Computed values

We ran r2SCAN meta-GGA on Ge1 Hf1 N8 Si4 (Pm) (remark: doubtful) and found that its electron band mass is 0.67 m0.

We ran RPBE on Cs2 I6 Pt1 (Fm-3m) and found that its electron band mass is 0.42 m0.

When Bi1 Ga1 O6 Sc2 (Cm) is calculated with DFT-LDA, the electron band mass is 1.09 m0.

When rock-salt ZnO (Fm-3m) (ε_biax = -1.6% in the (001) plane) is calculated with DFT (PBEsol), the electron band mass is 0.19 m0. In experiments on unstrained ZnO (P63mc), the electron mass is 0.26 m_e (average over directions if wurtzite).

We ran DFT (PBE) on In1 N4 Sc1 Y2 (Pmmm) (sheared by +2.25% between the [100] and [010] axes) and found that its electron band mass is 0.20 m0.

When Br6 Cs2 Ge1 Sn1 (P4/m) is calculated with DFT (PBEsol) (remark: doubtful: the gap is so narrow that the bands may be inverted), the electron band mass is 0.07 m0.

When Mg3ZnS4 (C2/m) (-2.4% biaxial strain in the (010) plane) is calculated with DFT (PBEsol) (remark: doubtful), the electron band mass is 0.33 m0.

We ran DFT (PBE) on a 2D form of Hf3 Se8 Zr1 and found that its electron band mass is 0.33 m0.